LDA gives tetragonal (P42/nmc) HfO<sub>2</sub> with N on 3.12% and H on 3.12% of the anion sites (stress-free, Hf32O60N2H2 cell) (remark: not checked against measurements) a tr(ε<sub>∞</sub>)/3 of 5.39.
r²SCAN gives polar o-Hf<sub>0.25</sub>Zr<sub>0.75</sub>O<sub>2</sub> with 6.25% of the cations replaced by Mg and 3.12% of the O sites left vacant as compensation (stress-free, one quasi-random Zr23Hf7Mg2O62 cell) (remark: not checked against measurements) a tr(ε<sub>∞</sub>)/3 of 4.81.
r²SCAN predicts that ZrO<sub>2</sub>:La,H (P21/c monoclinic) with 3.12% cation-site La and 1.56% anion-site H (stress-free, one quasi-random Zr31LaO63H cell) (remark: not checked against measurements) has a tr(ε<sub>∞</sub>)/3 of 4.86.
PBEsol gives silicon and cerium co-doped HfO<sub>2</sub>, monoclinic P21/c polymorph, 3.12% and 3.12% of cation sites respectively (stress-free, one quasi-random Hf30SiCeO64 cell) (remark: not checked against measurements) a tr(ε<sub>∞</sub>)/3 of 4.99.
r²SCAN gives Pca2₁ Hf<sub>0.5</sub>Zr<sub>0.5</sub>O<sub>2</sub> with Ca on 6.25% and Ta on 12.5% of the cation sites (stress-free, one quasi-random Hf13Zr13Ta4Ca2O64 cell) (remark: not checked against measurements) a tr(ε<sub>∞</sub>)/3 of 4.89.
LDA predicts that polar orthorhombic (Pca21) ZrO2 with Y on 6.25% of the cation sites and Cl on 3.12% of the anion sites (stress-free, one quasi-random Zr30Y2O62Cl2 cell) (remark: not checked against measurements) has a tr(ε<sub>∞</sub>)/3 of 5.50.
r²SCAN+rVV10 predicts that tetragonal (P42/nmc) HfO2 with Y on 9.38% of the cation sites and V on 9.38% of the cation sites (stress-free, one quasi-random Hf26Y3V3O64 cell) (remark: not checked against measurements; the tetragonal cell is distorted, and is tetragonal only on average; the cell is held, and may deform if free) has a tr(ε<sub>∞</sub>)/3 of 4.89.
HSE06 gives Pca2₁ Hf<sub>0.5</sub>Zr<sub>0.5</sub>O<sub>2</sub> with Ba on 3.12% and W on 3.12% of the cation sites (stress-free, one quasi-random Hf15Zr15BaWO64 cell) (remark: not checked against measurements) a tr(ε<sub>∞</sub>)/3 of 4.57.
r²SCAN+rVV10 predicts that tetragonal (P42/nmc) ZrO2 with Ga on 12.5% of the cation sites and compensating vacancies on 3.12% of the O sites (clamped to the polar phase's (111) plane at 0% biaxial strain, in its own lowest orientation, one quasi-random Zr28Ga4O62 cell) (remark: not checked against measurements; the tetragonal cell is distorted, and is tetragonal only on average) has a tr(ε<sub>∞</sub>)/3 of 4.92.
PBEsol gives Pca2₁ HfO<sub>2</sub> with Mg on 6.25% and W on 6.25% of the cation sites (stress-free, one quasi-random Hf28Mg2W2O64 cell) (remark: not checked against measurements) a tr(ε<sub>∞</sub>)/3 of 5.24.
r²SCAN gives lanthanum and vanadium co-doped ZrO<sub>2</sub>, monoclinic P21/c polymorph, 9.38% and 9.38% of cation sites respectively (stress-free, one quasi-random Zr26La3V3O64 cell) (remark: not checked against measurements) a tr(ε<sub>∞</sub>)/3 of 5.05.
LDA predicts that magnesium and tantalum co-doped Hf<sub>0.5</sub>Zr<sub>0.5</sub>O<sub>2</sub>, monoclinic P21/c polymorph, 3.12% and 6.25% of cation sites respectively (stress-free, one quasi-random Zr15Hf14Ta2MgO64 cell) (remark: not checked against measurements) has a tr(ε<sub>∞</sub>)/3 of 5.17.